Simulation summary

Ge (germanium), defect pair of a substitutional S dopant and a substitutional P dopant (S_Ge–P_Ge), at the measured lattice, charge +1, C3v symmetry, local vibrational mode: the 2nd highest of 2, 2-fold degenerate; r2SCAN; fraction of the mode's kinetic energy localized on the defect's S atom: 0.64; maximum kinetic energy distribution (KED) fraction among the 3 germanium atoms 2.37 Å from the defect's sulfur: 0.07; 2nd largest fractional contribution to the mode kinetic energy among the 3 Ge neighbours 2.37 Å away from the S of the defect: 0.07; mode KE fraction on one Ge at 2.37 Å from defect S (3rd highest of 3 values): 0.07